Simulation summary

## Ni₅Nb₄O₁₅(0001) [P3̄, No. 147], slab: large
the study of adsorption in HSE06+D4 (starting from r2SCAN's structures) results
OH adsorption energy (HSE06+D4): 1.24 eV

## HfZr₂S(111) [P4₂/n, No. 86]
r²SCAN results
WF: 3.44 eV